Calculated properties

Calculations on an O atom (bonded to 4 Zn; 3.47 Å from the defect) at interstitial H (charge -1; as a hydroxyl; nearest metals Zn at 2.3 Å, Zn at 2.3 Å, Zn at 2.4 Å, Zn at 2.4 Å and Zn at 2.5 Å) in amorphous Ga-Zn-O with Ga:Zn = 1:5 with LAK on r2SCAN geometries (remark: such values missed their lab check; a learned potential made the glass; it may ionize in a larger cell; metals trap two of the electrons, and in HSE06 such forms are almost never as stable as charge +1; includes a lasting rearrangement of the glass) yield an electric quadrupole coupling constant C_Q of the O-17 nucleus of 2.78 MHz.
Calculations on a Zn–Zr defect pair (Zn$_\text{Al}$–Zr$_\text{Al}$) in sapphire (aluminium oxide) (charge -1, spin 1/2, about C1 symmetry, nucleus: O with 2 Al at 1.78 to 1.88 Å, 1 Zn at 1.95 Å and 1 Zr at 2.14 Å, 2.14 Å from the atom with the most spin) with r2SCAN on HSE06 geometries yield a nuclear quadrupole coupling constant of ¹⁷O of 2.38 MHz and a Voronoi spin population of the atom of 0.040 electrons.
With rev-vdW-DF2, we obtain for H diffusion toward the bulk at the Cu(100) surface (15.4 at./nm² of adsorbed H (9 per simulation cell), surface-to-subsurface migration of the weakest-bound atom between its most stable sites, final depth up to 2.15 Å, others as surface spectators) (remark: not checked against measurements; a lower minimum on the outer side makes the barrier from there higher; rough, as the saddle is mainly a motion of other atoms; the saddle leads to a state with another adatom moved) a barrier zero-point correction ΔZPE of -0.01 eV and a preexponential factor A at 300 °C of 7.6e+12 s⁻¹.
Calculations on an interstitial S atom (S$_\text{i}$) in aluminum (Fm$\bar{3}$m, No. 225) (lowest-energy site, S coordinated by 4 Al, relative to gas-phase S$_{2}$) with r²SCAN (remark: not checked against measurements) yield a dissolution energy neglecting zero-point vibrations of 1.50 eV and an E$_{sol}$ (with ZPE) of 1.54 eV.
With TASK on r2SCAN geometries, we obtain for GaAs (F-43m) with Tl on 6.25% of the Ga sites (1.4×10²¹ cm⁻³) (periodic array of neutral dopants, at the undoped r2SCAN lattice, no spin-orbit coupling) (remark: not checked against measurements) a folding-corrected conduction band slope dE/dk relative to the undoped band's, at the energy one electron per dopant would fill up to of 0.99, a spectral weight retained by the unfolded CB at the energy that one electron per dopant would fill it to of 82 %, a Tl contribution to the conduction band at the energy reached by filling it with one electron per dopant of 15 % and a projection of the pristine host conduction band onto the atom the dopant replaces, at the Fermi energy assuming one electron per dopant of 3.9 %.
With LAK on r2SCAN geometries, we obtain for a Zn atom (neighbours O at 1.94, 1.95, 1.96 and 2.07 Å; nearest metal Ga at 2.63 Å; 4.95 Å from the defect) at an O vacancy holding one H (charge 0; as H on metal; the missing O was bonded to 2 In and 1 Ga; nearest metals Ga at 2.0 Å, In at 2.3 Å, In at 2.9 Å, Ga at 3.0 Å and In at 3.5 Å) in low-density a-InGaZnO$_{4}$ (ρ = 5.24 g/cm³) (remark: not checked against measurements; a learned potential made the glass; it may ionize in a larger cell; the isotropic part lacks core polarization; this form is never the stable one in HSE06) an isotropic part of the ⁶⁷Zn hyperfine interaction of 21.7 MHz, a ⁶⁷Zn hyperfine principal value (smallest in magnitude) of 18.2 MHz, a principal ⁶⁷Zn HFCC (middle in magnitude) of 20.7 MHz and a ⁶⁷Zn hyperfine principal value (largest in magnitude) of 26.3 MHz.
With HSE06 ΔSCF on r2SCAN geometries, we obtain for an In atom (neighbours O at 2.00, 2.03, 2.05 and 2.12 Å; nearest metal Ga at 3.13 Å; 2.39 Å from the defect) at an O vacancy (charge +2; the missing O was bonded to 3 In and 1 Zn; nearest metals Zn at 2.1 Å, In at 2.3 Å, In at 2.4 Å, In at 2.6 Å and Ga at 3.8 Å) in amorphous mixed oxide of indium, gallium and zinc in the atomic proportions 3:1:1 (remark: not checked against measurements; a learned potential made the glass; without the cell's charged background, about 0.2 eV higher per unit of positive charge) a core-electron binding energy shift ΔCEBE of In 3d from the In mean in the defect-free film of 0.95 eV.
Calculations on AlCl* dissociation to Al* + Cl* on P-precovered (7.9 nm⁻²) Al/Rh-terminated RhAl(110) (A = 1.01 nm²) with harmonic transition-state theory on rev-vdW-DF2 (remark: this method missed its lab check on clean surfaces' barriers; the surface itself rearranges; the layer rearranges into a lower form than its reference; the layer has a lower arrangement that the search missed; the barrier may be too high, as the path starts above the reactants' lowest state; counts from the reactant's rearranged layer; the top may be too high, as its layer is in a higher form than the reactant's; the search may have missed a lower arrangement of the layer) yield a log10 of the forward rate coefficient in s⁻¹ at 200 °C of -8.0, a log10 of the forward rate coefficient in s⁻¹ at 300 °C of -4.4 and a log10 of the forward rate coefficient in s⁻¹ at 400 °C of -1.8.
Calculations on the band of the Mo-O stretch of O bonded to Mo (one mode per cell) at the reacting site after the step O-H* + MoF6 → O-MoF5* + HF on hydroxylated monoclinic HfO2(-111), with 2.3 terminal OH and 2.3 bridging OH per nm² (1.3 nm² cell) with r2SCAN+rVV10 (remark: other bonds also changed, which the equation doesn't show; the product may have lower forms) yield an average length of the stretching bonds of 1.672 Å and a Cartesian interatomic force constant along the bond of 49.3 eV/Å².
With LAK on r2SCAN geometries, we obtain for an O atom (bonded to 1 In and 3 Ga at 1.95 to 2.38 Å) in amorphous In-Ga-O with In:Ga = 2:1 (defect-free, melt-quenched sample 8) (remark: such values missed their lab check; a learned potential made the glass) an electric quadrupole coupling constant C_Q of the O-17 nucleus of -2.11 MHz.
Calculations on gaseous LuF (name: lutetium monofluoride) with binary-encounter-Bethe (BEB) theory on G0W0 levels//ωB97X-D3(BJ) (remark: not checked against measurements) yield a total ionization cross section at an incident electron energy of 8 eV of 0.382 Å², a total ionization cross section at an incident electron energy of 10 eV of 1.18 Å², a total ionization cross section at an incident electron energy of 12 eV of 1.83 Å², a total ionization cross section at an incident electron energy of 15 eV of 2.61 Å², a total ionization cross section at an incident electron energy of 20 eV of 3.77 Å² and a total ionization cross section at an incident electron energy of 30 eV of 5.11 Å².
Calculations on PFO* → PO* + F* on Co(0001) with optB88-vdW//rev-vdW-DF2 (remark: the same calculation in rev-vdW-DF2 missed its lab check) yield an activation energy (E$_{a}$) relative to the adsorbed reactant state of 0.74 eV.
Calculations on the transition state of the gas-phase protolysis Cu(dmap)2 + HN(CH3)2 → Cu(N(CH3)2)(dmap) + Hdmap (doublet path; Hdmap: 1-dimethylamino-2-propanol, dmap: 1-dimethylamino-2-propoxide) with ωB97X-D3(BJ) yield a r_H–O (forming bond) of 1.16 Å and a MBO of the forming H–O bond of 0.55.
Calculations on an antiparallel bilayer of MgI2 in AbC AcB stacking (sites lettered from the bottom, anions in capitals) with HSE06 on r2SCAN+rVV10 geometries (remark: not checked against measurements) yield a VBM at Γ relative to the vacuum level above of -7.030 eV, a wavefunction weight on layer 1 from the bottom at the valence band edge E$_{v}$ of 53 %, a wavefunction weight on layer 2 from the bottom at the valence band edge E$_{v}$ of 47 %, a CB edge position (M point) vs. top vacuum level of -2.542 eV, a layer-projected weight of the conduction band minimum (CBM) on layer 1 from the bottom of 40 % and a layer-projected weight of the conduction band minimum (CBM) on layer 2 from the bottom of 60 %.
Calculations on the gas-phase dissociation S(NHMe)(NEtMe)⁻ (in loosely held pieces) → S(NHMe)⁻ + NEtMe with ωB97M-V//ωB97X-D3(BJ) (remark: not checked against measurements; the ion is at best metastable) yield an energy change on dissociation at 0 K of 0.48 eV.
With HSE06, we obtain for Ir at the In position (Ir$_\text{In}$) in c-indium sesquioxide (charge +1, spin 1/2, on the In site with 6 O at a mean 2.18 Å, about Ci symmetry, nucleus: In with 6 O at 2.11 to 2.22 Å, 3.83 Å from the atom with the most spin, mean of 4 alike) (remark: the isotropic part lacks core polarization) an A$_{iso}$(¹¹⁵In) of 8.87 MHz and a ¹¹⁵In anisotropic HF coupling A$_{aniso}$ (A∥ = A$_{iso}$ + 2A_aniso) of 1.11 MHz.
Calculations on (Mg, Sn)-codoped w-AlN with Mg on 25% and Sn on 25% of cation sites (zero stress, single Al$_{24}$Mg$_{12}$Sn$_{12}$N$_{48}$ SQS, lowest-energy unconstrained switching path found, 48 f.u. reversed) with PBEsol (remark: not checked against measurements) yield a switching barrier E$_{b}$ of 79.1 meV per formula unit.
With rev-vdW-DF2, we obtain for Fe_Mo–V_Te complex in free-standing monolayer 2H-MoTe$_{2}$ (remark: a lower bound, as the guest's own compounds aren't counted; not checked against measurements) a ΔE$_{f}$, neutral charge state, Mo-rich, Fe supplied by bcc Fe of 3.18 eV and a ΔE$_{f}$, neutral charge state, Te-rich, Fe supplied by bcc Fe of 2.91 eV.
With optB88-vdW//rev-vdW-DF2, we obtain for the reaction Hf(N(CH3)2)3Cp(NH)* → Hf(N(CH3)2)2Cp(NH)* + N(CH3)2* on Hf/N-terminated HfN(100) (remark: this method puts whole depositions too far uphill) a ΔE$_{r}$ (each adsorbed species calculated separately) of -0.35 eV.
With ωB97X-D3(BJ), we obtain for TS(CoCl$_{2}$ + CH$_{3}$CH$_{2}$I → Co(C$_{2}$H$_{5}$)Cl$_{2}$I, gas-phase oxidative addition) (spin quartet) a distance between the C and I atoms of the bond being broken of 2.94 Å, a Mayer bond index of the breaking C···I bond of 0.23, a r_Co–C (forming bond) of 2.11 Å, a MBO of the forming Co–C bond of 0.61, a r_Co–I (forming bond) of 2.45 Å and a MBO of the forming Co–I bond of 1.02.
With rev-vdW-DF2, we obtain for the reaction Ru(tmm)(CO)3* → Ru(tmm)(CO)2* + CO* on Ru(10-15) precovered with 8.9 CO per nm² (1.69 nm² cell, tmm: trimethylenemethane) (remark: this method missed its lab check on clean surfaces' barriers; the clean surface's value is doubtful) a ΔE$_{a}$,app (covered − clean), with gas-phase reference states of 2.02 eV.
Calculations on a Si dangling bond (backed by two Si and one O) with added SH near the interface of La-doped HfO2/SiO2 on Si(001) (distance from interface 4 0.4 Å, within Si, underside (001) face adjoining SiO$_{2}$) with r²SCAN (remark: one site in one model; its depth differs with its charge; this method missed its lab check) yield a S–H separation at charge state 0 of 1.345 Å, a ν̃_harm(S-H), charge state 0 of 2666 cm-1, an anharmonically corrected S-H stretching frequency, q = 0 of 2571 cm-1, a harmonic vibrational frequency of the S-D stretch, charge 0 of 1914 cm-1 and a S-D local vibrational mode (LVM) frequency with anharmonic correction, charge state 0 of 1865 cm-1.
Calculations on the gas-phase protolysis WH2Cp2 + CH3SH → WH2(CH3S)Cp + CpH with ωB97X-D3(BJ) yield a r_W–S (new bond in product 1) of 2.28 Å, a MBO of the newly formed W–S bond in product 1 of 1.16, a charge on W in the first product from Hirshfeld population analysis of 0.19 e, a new H–C bond length in the second product of 1.11 Å and a H-C Mayer BO (bond formed, product 2) of 0.92.
Calculations on a C atom (in C8H19O3Ti; bonded to 3 H and C; one of 6 alike) of the adsorbed product of the step O-Ti(OtBu)3* + H2O → O-Ti(OH)(OtBu)2* + tBuOH (earlier: Ti(OtBu)4 binds at O-H and loses OtBu as tBuOH) on hydroxylated anatase TiO2(001), with 4.7 terminal OH per nm² (coverage 0.78 per nm²) with PBEsol ΔSCF on r2SCAN+rVV10 geometries (remark: not checked against measurements; the real surface's full reconstruction is left out; the product may have lower forms) yield a core-level C 1s binding-energy shift (relative to C bonded to 3 H and C in gaseous Ti(OtBu)4) of 0.03 eV.
Calculations on SiHI2 adsorbed on Co/Si-terminated CoSi(100) precovered with 1.9 (Cp) per nm² (1.56 nm² cell) with rev-vdW-DF2 yield a nearest surface Co distance from adsorbate Si of 2.22 Å, a nearest-neighbor distance from adsorbate Si to surface Si of 2.72 Å, a nearest surface Co distance from adsorbate H of 1.57 Å, a nearest surface Co distance from adsorbate I of 2.61 Å, a largest I-Si bond length inside the adsorbate of 2.80 Å and a Si-H bond length of the adsorbed species of 1.76 Å.
With HSE06 on r2SCAN+rVV10 geometries, we obtain for monolayer α-In$_{2}$Se$_{3}$-type Ga$_{2}$SeTe$_{2}$ whose planes run Se, Ga, Te, Ga, Te from the bottom (relaxed from polar initial positions, fourfold metal on the lower side, sixfold on the upper) (remark: not checked against measurements; rough, as the gap is nearly or fully closed; the polar form is unstable; another form is lower than the polar one) an out-of-plane 2D polarization (positive upward) of -6.33 pC/m and a change in electrostatic potential from the vacuum below to the vacuum above of -0.715 V.
Calculations on the reaction N2H4* → 2 NH2* on Ir(211) precovered with 1.6 hfac per nm² (1.82 nm² cell, hfac: hexafluoroacetylacetonate) with RPBE//rev-vdW-DF2 (remark: not checked against measurements) yield a ΔE$_{r}$ (each adsorbed species calculated separately) of -1.85 eV.
Calculations on SiH$_{3}$SiH$_{2}$SiH$_{2}$ on EtCp-precovered (1.9 nm⁻²) Ni/Si-terminated NiSi(111) (A = 1.54 nm²) with RPBE//rev-vdW-DF2 (remark: the same calculation in rev-vdW-DF2 missed its lab check on clean surfaces) yield a reaction energy of formation from gaseous SiH$_{4}$ and gaseous H$_{2}$ of 0.09 eV.
With r2SCAN on rescaled PBEsol geometries, we obtain for a free-standing [110] nanowire (d = 1.74 nm) of cobalt aluminide (Pm$\bar{3}$m, No. 221) (84 atoms/cell, cell formula Al$_{42}$Co$_{42}$, 300 K, I ∥ wire axis) (remark: not checked against measurements) a ballistic conductance for a Fermi level shift of -0.2 eV of 12.7 G₀, a ballistic conductance for a Fermi level shift of -0.1 eV of 12.2 G₀, a ballistic conductance for a Fermi level shift of +0.1 eV of 10.4 G₀ and a ballistic conductance for a Fermi level shift of +0.2 eV of 10.1 G₀.
With rev-vdW-DF2, we obtain for Zr in place of one W atom 5.1 Å below the Si-terminated tetragonal WSi2(112) surface (remark: this method missed its lab check on pure metals) a substitution energy of Zr for W relative to bulk Zr and bulk W of 0.28 eV.
Calculations on the reaction Al(iPr-amd)Cl* → Al(iPr-amd)* + Cl* on Al/Cu-terminated η2-CuAl(001) (axes b < c < a) (iPr-amd: N,N'-diisopropylacetamidinate) with r2SCAN+rVV10//rev-vdW-DF2 (remark: the same calculation in rev-vdW-DF2 missed its lab check) yield an activation energy (E$_{a}$) relative to the adsorbed reactant state of 1.13 eV.
Calculations on an O atom (bonded to 2 Ga and 1 Zn; to 1 Ga and 2 Zn without the defect; 3.64 Å from the defect) at an O vacancy holding one H (charge +1; as H on metal; the missing O was bonded to 1 In, 1 Ga and 1 Zn; nearest metals Zn at 1.9 Å, In at 2.2 Å, In at 3.0 Å, Zn at 3.1 Å and Zn at 3.1 Å) in amorphous mixed oxide of indium, gallium and zinc in the atomic proportions 2:1:3 with r²SCAN (remark: such values missed their lab check; a learned potential made the glass; includes a lasting rearrangement of the glass) yield an electric quadrupole coupling constant C_Q of the O-17 nucleus of 5.62 MHz and a quadrupolar asymmetry parameter η$_{Q}$ of 0.67.